Formula; Symmetry; Case; Method; Remark; Result; experiment
ThNiN₂; No. 140; -; DFT (r2SCAN); -; "mass density 10.34 g/cm³; energy above the convex hull of competing phases 23 meV per atom; cohesive energy per atom 6.11 eV atom⁻¹; total density of states (TDOS) at EF 0.23 per eV per atom"; -
Ti₃Zn₂O₈; No. 14; -; DFT (r2SCAN); -; ΔEf -2.75 eV atom⁻¹; -
Ba2Sr2Ga2TiTeO12; R-3m; -; DFT (r2SCAN); -; ΔEf -2.61 eV atom⁻¹; -
Cu2Mg9Zn14Te24; Pm; -; DD-r2SCANH with spin-orbit coupling; -; theoretical bandgap energy 2.14 eV; -
Zr₂Sc₂LuCsN₆; No. 194; -; DFT (r2SCAN); -; average volume per atom 13.8 Å³/atom; -
ZnHgMg₂O₄; No. 31; -; a learned potential, on a structure that the potential relaxed and DFT didn't; -; "V_MLIP (MLIP-relaxed geometry, not DFT-relaxed) 12.88 Å³/atom; ΔEf with both energy and relaxation from an ML potential instead of DFT -2.023 eV atom⁻¹; MLIP energy above competing phases (MLIP-relaxed structure, no DFT relaxation) 103 meV per atom"; -
W₃HfCl₁₀; No. 12; -; hybrid DFT (HSE06); -; theoretical minimum vertical gap between the valence and conduction bands 4.04 eV; -
NiIr3Pt3Ag3; R-3m; (0001) surface; DFT (r2SCAN); -; workfunction 4.89 eV; -
RaO₂; No. 139; -; DFT (r2SCAN); -; ΔEf -1.97 eV atom⁻¹; -
CdHg₂Te₂S; No. 36; -; hybrid DFT (HSE06); -; theoretical bandgap energy 0.66 eV; -
Sc2HfTiOs4; I4/mmm; -; DFT (r2SCAN); -; average volume per atom 16.1 Å³/atom; -
TaB; Cmcm; (111) surface; DFT (r2SCAN); -; E_surf 3.31 J m-2; -
Cu6Cd5PdAl6S18; Cm; -; r2SCANh; -; mass density 4.07 g/cm³; -
Na3MgAlSnO6; C2; -; DFT (r2SCAN); -; incompressibility 122 GPa; -
brannerite-type V₂ZnO₆; -; -; r2SCAN+U+rVV10; -; mass density 4.51 g/cm³; V2ZnO6 (C2): density = 4.38 g/cm³ (single crystal, X-ray density)
CaBe2Ge2-type Co₂ThP₂; -; -; DFT (r2SCAN); -; ΔEf -1.04 eV atom⁻¹; -
delafossite AlCuO₂; No. 166; -; hybrid DFT (HSE06); -; "theoretical minimum vertical gap between the valence and conduction bands 3.99 eV; mass density 5.11 g/cm³; energy above the convex hull of competing phases -35 meV per atom"; density = 5.104 g/cm³ (rhombohedral, X-ray)
W₂V₂O₁₁; No. 55; -; a learned potential, on slabs that it relaxed and DFT didn't; -; "area-weighted surface energy of the Wulff shape (MLIP-relaxed slabs, no DFT relaxation) 0.46 J m-2; percentage area of the dominant form in the equilibrium habit, from slabs optimised with a machine-learned interatomic potential and not DFT 44 %; Wulff shape flatness (MLIP-relaxed slabs, no DFT relaxation) 1.36; Wulff shape elongation (MLIP-relaxed slabs, no DFT relaxation) 1.26; Wulff particle sphericity Ψ (surface slabs relaxed by a machine-learning force field, not DFT) 0.89"; -
Yb2LuNbO6; P21/c; -; DFT (r2SCAN); -; average volume per atom 12.7 Å³/atom; -
MoWZr; No. 74; (121) surface; DFT (r2SCAN); -; E_surf 2.92 J m-2; -
FeNiMg₆O₈; No. 139; neutral nickel vacancy defect; r2SCAN+U; -; change in net magnetic moment per vacancy 4 Bohr magnetons; -
Ag₃₅Th; No. 187; (0001) surface; DFT (r2SCAN); -; E_surf 0.89 J m-2; -
Ga₂SiO₄F₂; No. 62; -; DFT (r2SCAN); -; net spin moment 0.00 μ_B/atom; -
ScAuO₂; No. 166; -; DFT (r2SCAN); with spin-orbit coupling; energy above the convex hull of competing phases 32 meV per atom; -